{"compound": "sodium chloride (100)/SmSF(001) junction", "method": "r2SCAN+rVV10 with HSE06 band edges", "remark": "4f levels left out", "valence-band offset (NaCl minus SmSF) [eV]": -2.09, "conduction-band offset (NaCl minus SmSF) [eV]": 2.55}
{"compound": "ScAlN₂(010) [wurtzite (10-10)]/Ca₄Sb₂O(001) junction", "method": "r2SCAN+rVV10 with HSE06 band edges", "valence-band offset (ScAlN₂ minus Ca₄Sb₂O) [eV]": -2.00, "conduction-band offset (ScAlN₂ minus Ca₄Sb₂O) [eV]": 0.841}
{"compound": "Sb₂TeSe₂(0001) with a FeNi₃(111) overlayer", "method": "r2SCAN+rVV10", "shortest interfacial contact distance [angstrom]": 2.61}
{"compound": "Pnnm Ti2Se(100) on P63mc CdS(11-20)", "method": "r2SCAN+rVV10", "shortest interfacial contact distance [angstrom]": 2.35, "interface dipole barrier [eV]": -0.446}